DFT results

According to r2SCAN with a full core hole, an O atom (neighbours Zn at 1.94 Å (which has 4 O), In at 2.17 Å (5 O), In at 2.28 Å (5 O), In at 2.33 Å (5 O)) in amorphous In-Zn oxide (In:Zn = 2:1) (defect-free, quenched sample 3, 1 eV broadening, energy scale calibrated to ZnO's measured peak) (remark: such values missed their lab check; a learned potential made the glass) has a X-ray absorption peak energy Ep (O K edge, 5th of 5 peaks) of 546.7 eV. At the LAK with a full core hole on r2SCAN geometries level, an O atom (neighbours In at 2.09 Å (which has 5 O), In at 2.10 Å (5 O), In at 2.15 Å (5 O)) in amorphous mixed oxide of indium, gallium and zinc in the atomic proportions 3:1:2 (sample 6, generated by quenching, no defect introduced, smeared by 1 eV, energy axis anchored to the peak position measured for ZnO) (remark: such values missed their lab check; a learned potential made the glass) shows a X-ray absorption peak energy Ep (O K edge, 5th of 5 peaks) of 545.8 eV. At the r2SCAN with half a core hole level, an O atom (neighbours In at 2.04 Å (which has 6 O), Zn at 2.09 Å (5 O), In at 2.23 Å (6 O), In at 2.26 Å (7 O)) in amorphous In-Ga-Zn oxide (In:Ga:Zn = 2:1:1) (defect-free, quenched sample 8, 1 eV broadening, energy scale calibrated to ZnO's measured peak) (remark: such values missed their lab check; a learned potential made the glass) shows a X-ray absorption peak energy Ep (O K edge, 5th of 5 peaks) of 546.0 eV. At the LAK with a full core hole on r2SCAN geometries level, an O atom (neighbours Zn at 1.91 Å (which has 5 O), Zn at 1.95 Å (5 O), In at 2.19 Å (6 O), In at 2.49 Å (5 O)) in low-density a-InGaZnO₄ (ρ = 5.53 g/cm³) (sample 7, generated by quenching, no defect introduced, smeared by 1 eV, energy axis anchored to the peak position measured for ZnO) (remark: such values missed their lab check; a learned potential made the glass) shows a X-ray absorption peak energy Ep (O K edge, 5th of 5 peaks) of 544.7 eV.